Simulation summary

baddeleyite-type hafnium oxide, Si_Hf–O_i complex, charge +1, at a 3-fold site of O, C1 symmetry; DFT (r2SCAN); O–O bond length at the defect 1.354 angstrom; interatomic distance d_Si–O from the defect Si, averaged over 2 adjacent O atoms 1.756 angstrom; total spin magnetic moment 1 μB
(101) surface of α-cristobalite SiO2 with a single-silanol density of 4.9 nm⁻², O atom (in Cl2HHfO2; bonded to O and Hf; accepting an H bond from O) of the adsorbed product of the step O-HfCl3* + H2O2 → O-HfCl2(OOH)* + HCl (earlier: HfCl4 binds at O-H and loses Cl as HCl), coverage 0.61 per nm²; r2SCAN+rVV10 (remark: the product may have lower forms); oxygen–oxygen bond length 1.48 angstrom; r(O-Hf) 2.04 angstrom; H···A contact length of the accepted hydrogen bond (D = O) 1.86 angstrom; vertical position with respect to the top non-H surface atom prior to adsorption 1.4 angstrom